Computed values

AsBrCuGa(11$\bar{2}$0) in R3m, no. 160 (8.1 Å film) was studied in PBE, where its ionization energy equals 5.2 eV.
Within PBEsol, hafnium zirconate(010) in Pc, no. 7 (15.2 Å film) is found to have an ionization energy of 6.9 eV.
Within PBE, the (0001) surface of ilmenite NiTiO3 in R-3 (18.4 Å film) is found to have an ionization energy of 6.9 eV.
cubic tin monotelluride(001) (12.6 Å film) was studied in HSE06 (remark: doubtful: the k-points may have missed a band edge, or a crossing of bands), where its ionization energy equals 4.3 eV.
Within r2SCAN, $\mathrm{v_{S}}^{×}$ (next to 2 Mo and 1 W) in a sheet of MoS$_6$W$_2$ (27-atom cell) is found to have an ionization energy of 5.8 eV.
tantalum(V) oxide(010) in Cmmm, no. 65 (6.5 Å film) was studied in HSE06@PBE, where its ionization energy equals 6.8 eV.
Within PBEsol, the (110) surface plane of cesium sodium scandium iodide Cs2NaScI6 in #225 (12.6 Å thick) is found to have an ionization energy of 5.7 eV.
Within PBE+D3(BJ), a sheet of GeP in C2/m (2 layers) is found to have an ionization energy of 4.9 eV.
Within rev-vdW-DF2, a sheet of ScAgP2S6 in P-31c (1 layer) is found to have an ionization energy of 6.4 eV.
Within revPBE, Al$_3$As$_2$P(010) in Cc, no. 9 (17.9 Å film) is found to have an ionization energy of 5.4 eV.
As$_2$In$_5$P$_3$(11$\bar{2}$0) in R3m, no. 160 (4.3 Å film) was studied in r2SCAN, where its ionization energy equals 5.5 eV.
monoclinic disilver carbonate(001) (14.8 Å film) was studied in PBEsol, where its ionization energy equals 6.2 eV.
Within PW91, a (010) film of K2Au2GeSe4 (about 10 Å thick (on the ordered crystal's own axes), with Te for the outermost Se) is found to have an ionization energy of 5.0 eV.
Within PBE+D3(BJ), the (100) surface of Cd2ZnTe3 in I-4m2 (4.6 Å film) is found to have an ionization energy of 5.4 eV.
An ultrathin sheet of GeP$_6$Si$_5$ was studied in r2SCAN (remark: doubtful: the result may have an error that comes from the set-up or the analysis), where its ionization energy equals 6.0 eV.
Within TPSS, Al$_3$As$_3$Ga$_2$P$_2$(100) in Imm2, no. 44 (7.9 Å film) is found to have an ionization energy of 5.3 eV.